First-principles data

## ordered W0.5Mo0.5STe in P3m1, vanadium atom occupying a tungsten lattice site, 1-in-4 replacement
rVV10 results
energy of substitution: -0.61 eV

## Cs2PdC2 in P-3m1, B substituting for C, 1 in 12
LDA results
remark: doubtful
energy of substitution: 1.55 eV

## In6TeSe3S2, phosphorus atom occupying a sulfur lattice site in a sheet, 1-in-6 replacement
PBE+D4 results
remark: doubtful: it includes the strain energy of another functional's geometry
energy of substitution: 2.13 eV

## ordered Cd0.5Zn0.5S0.5Se0.5 in R3m, iodine atom occupying a selenium lattice site, 1-in-7 replacement
LDA results
energy of substitution: 1.19 eV

## ordered WS1.5Se0.5 in P3m1, iodine atom occupying a selenium lattice site, 1-in-4 replacement
PBE results
remark: doubtful: it includes the strain energy of another functional's geometry
energy of substitution: 2.22 eV

## ordered GaSe0.25S0.75 in P3m1, bromine atom occupying a selenium lattice site, -2.4% (0001) epitaxial strain, dopant fraction 1/4
PET-OMat-S+D3(BJ) (machine-learned potential) results
energy of substitution: 0.13 eV

## Sn2Ge3Si3 in P3m1, Ga substituting for Ge (site 3 of 3), 1 in 12
r²SCAN+D3(BJ) results
remark: doubtful: it includes the strain energy of another functional's geometry
energy of substitution: 0.06 eV

## Ir2P in Fm-3m, As substituting for P, 1 in 8
rSCAN results
remark: doubtful: it includes the strain energy of another functional's geometry
energy of substitution: 1.31 eV

## ordered In1.5Ga0.5O3 in R3, tin atom occupying an indium lattice site (site 3 of 3), 1-in-12 replacement
PBEsol results
energy of substitution: 0.40 eV

## Al2In2N3P in Cm, oxygen atom occupying a nitrogen lattice site (next to 2 Al), 1-in-12 replacement
PBE results
remark: doubtful: it includes the strain energy of another functional's geometry
energy of substitution: -2.12 eV

## Ga2AlN2P in Cm, As substituting for P (site 1 of 2), 1 in 6
PET-OMat-S (machine-learned potential) results
energy of substitution: 0.75 eV

## FeCrO3 in R-3, cobalt atom occupying an iron lattice site, 1-in-8 replacement
r²SCAN+rVV10 results
remark: doubtful: it includes the strain energy of another functional's geometry
energy of substitution: 1.33 eV

## Cu2AuAsS4 in P-42m, magnesium atom occupying a gold lattice site, 1-in-4 replacement
MACE-MPA-0 (machine-learned potential) results
energy of substitution: -2.69 eV

## rutile nickel fluoride in P4_2/mnm, sulfur atom occupying a fluorine lattice site, -0.8% (001) epitaxial strain, dopant fraction 1/16
PBEsol results
energy of substitution: 3.50 eV

## tantalum pentoxide in Cmmm, phosphorus atom occupying an oxygen lattice site (site 1 of 3), 1-in-20 replacement
LAK results
remark: doubtful: it includes the strain energy of another functional's geometry
energy of substitution: 8.29 eV

## ordered Ga0.2Al0.8P in Cm, silicon atom occupying an aluminum lattice site (site 1 of 2), 1-in-12 replacement
revPBE results
remark: doubtful: it includes the strain energy of another functional's geometry
energy of substitution: 1.88 eV

## NbW2ReS8 in Pmm2, Ta substituting for W (site 2 of 2), 1 in 4
vdW-DF-C09 results
remark: doubtful: it includes the strain energy of another functional's geometry
energy of substitution: -0.64 eV

## ordered CdSe0.25Te0.75 in R3m, silver atom occupying a cadmium lattice site (site 3 of 4), 1-in-16 replacement
PBEsol results
energy of substitution: 1.43 eV

## ordered Ga0.5Al0.5N in P3m1, boron atom occupying a gallium lattice site, 1-in-9 replacement
PBE results
energy of substitution: 0.11 eV

## CoAgAl in P3m1, Cd substituting for Ag, 1 in 9
PBEsol results
energy of substitution: -0.08 eV

## Al6Ni3Co2Ir in Fmmm, copper atom occupying a nickel lattice site (8-fold site), 1-in-6 replacement
PET-OMat-S (machine-learned potential) results
energy of substitution: 0.90 eV

## WTaS4, niobium atom occupying a tantalum lattice site in a sheet, 1-in-6 replacement
r2SCAN results
energy of substitution: -0.03 eV

## zirconium nitride in P-3m1, oxygen atom occupying a nitrogen lattice site, 1-in-18 replacement
MACE-MPA-0 (machine-learned potential) results
energy of substitution: -1.76 eV

## K3Au3Sb2 in R-3m, Se substituting for Sb, 1 in 8
PBE results
remark: doubtful
energy of substitution: -0.04 eV

## Hf2Zr3NbN6 in P2/m, S substituting for N (next to 1 Hf, 1 Nb and 4 Zr), 1 in 12
PBEsol results
energy of substitution: 2.54 eV

## Ba2GeSe2Te2 in P2_1/m, bismuth atom occupying a tellurium lattice site (site 2 of 2), 1-in-8 replacement
PBEsol results
energy of substitution: 1.64 eV

## cadmium telluride, zinc atom occupying a cadmium lattice site, 1-in-16 replacement
LDA results
energy of substitution: -0.01 eV

## magnesium metasilicate in R3c, fluorine atom occupying an oxygen lattice site, 1-in-24 replacement
SevenNet-0 (machine-learned potential) results
energy of substitution: 1.18 eV

## Zr2LaNaO6 in Imm2, bromine atom occupying an oxygen lattice site (site 2 of 3), 1-in-18 replacement
AM05 results
remark: doubtful: it includes the strain energy of another functional's geometry
energy of substitution: 4.66 eV

## ordered Cs0.5Rb0.5Cl in P4/mmm, sulfur atom occupying a chlorine lattice site, 1-in-16 replacement
PBEsol results
energy of substitution: 3.38 eV

## ordered Sn0.125Ge0.125Si0.75 in P-42m, antimony atom occupying a germanium lattice site, 1-in-4 replacement
LDA results
energy of substitution: 0.84 eV

## AlIn2PAs2 in P3m1, tin atom occupying an indium lattice site (next to 1 As and 3 P), 1-in-8 replacement
PBE results
energy of substitution: 0.96 eV